DFT results

orthorhombic Mo₂Re₂TaP₅ (space group No. 38) (pressurized to 7.5 GPa) was studied in DFT (LDA), where its density of states within about 0.2 eV of the Fermi level equals 0.510 states/eV per atom.

cubic SnZnPt₂ (space group No. 216) was studied in DFT (r2SCAN), where its density of states within about 0.2 eV of the Fermi level equals 0.456 states/eV per atom and its mean Fermi velocity equals 7.457 10⁵ m/s.

Within DFT (r2SCAN), orthorhombic Sn₄Pt (space group No. 68) (+0.5% equibiaxial strain in (001)) is found to have a density of states within about 0.2 eV of the Fermi level of 0.298 states/eV per atom, an energy relative to the unstrained cell of 0.506 meV/atom and a mean in-plane stress, positive in tension of 0.627 GPa.

HfNiSi4 (space group Amm2) (at 4 GPa) was studied in r2SCAN+rVV10, where its density of states within about 0.2 eV of the Fermi level equals 0.487 states/eV per atom.

tetragonal MgPd (space group No. 123) was studied in WC, where its density of states within about 0.2 eV of the Fermi level equals 0.284 states/eV per atom, its mean Fermi velocity equals 8.308 10⁵ m/s, its shear modulus (Hill average) equals 36.23 GPa, its Young's modulus (Hill average) equals 97.33 GPa, its elastic constant C11 equals 137.2 GPa and its elastic constant C12 equals 76.33 GPa.

LaPt (space group Cmcm) (on the lattice of LaAu) was studied in DFT-PBEsol, where its density of states within about 0.2 eV of the Fermi level equals 0.752 states/eV per atom, its mean Fermi velocity equals 5.319 10⁵ m/s, its Drude plasma energy (mean over directions) equals 5.005 eV and its resistivity times mean free path, ρλ (mean over directions) equals 12.04 10⁻¹⁶ Ω m².

orthorhombic BiInNi₂ (space group No. 25) (pressurized to 4 GPa) was studied in DFT (r2SCAN), where its density of states within about 0.2 eV of the Fermi level equals 0.400 states/eV per atom and its mean Fermi velocity equals 5.554 10⁵ m/s.

hexagonal CrMo₃N₄ (space group No. 187) was studied in DFT-PBEsol, where its density of states within about 0.2 eV of the Fermi level equals 0.513 states/eV per atom.

Within DFT-PBE, monoclinic TaSi₃C₂Ge₂ (space group No. 6) is found to have a density of states within about 0.2 eV of the Fermi level of 0.322 states/eV per atom.

Within DFT-PBEsol, rhombohedral ordered Ta₀.₅Nb₀.₅C (space group No. 166) is found to have a density of states within about 0.2 eV of the Fermi level of 0.335 states/eV per atom and a mean Fermi velocity of 7.514 10⁵ m/s.

Within DFT (LDA), hexagonal RuWSi (space group No. 189) (remark: doubtful: the average over energy may be far from the value at the Fermi level itself, and can even change the other way) is found to have a density of states within about 0.2 eV of the Fermi level of 0.936 states/eV per atom.

Within AM05, tetragonal Nb₂ScNaO₆ (space group No. 123) is found to have a density of states within about 0.2 eV of the Fermi level of 0.522 states/eV per atom.

Within DFT-PBE, orthorhombic TiKOTe (space group No. 25) (constrained to the KTiOSe lattice) is found to have a density of states within about 0.2 eV of the Fermi level of 0.377 states/eV per atom, a mean Fermi velocity of 1.727 10⁵ m/s, a spin polarisation near the Fermi level of 82.00 % and a largest spin moment on one atom of 0.739 μB.

Within DFT-PBE, monoclinic ZrHfCN (space group No. 11) (+2.25% [100]/[010] shear strain) is found to have a density of states within about 0.2 eV of the Fermi level of 0.253 states/eV per atom.

Within optB86b-vdW, hexagonal Pt₂Ge (space group No. 194) (pressurized to 6 GPa) is found to have a density of states within about 0.2 eV of the Fermi level of 0.604 states/eV per atom.

orthorhombic TaSiCSn (space group No. 25) (-2.4% equibiaxial strain in (001)) was studied in DFT-PBE, where its density of states within about 0.2 eV of the Fermi level equals 0.452 states/eV per atom, its mean Fermi velocity equals 4.537 10⁵ m/s and its mean in-plane stress, positive in tension equals -5.937 GPa.